First-principles data

At the PBE+D3(BJ) level, Pt3SSe5 in R3, #146 ((0001) in-plane biaxial strain of -1.5%) shows a computed E_gap of 0.0 eV.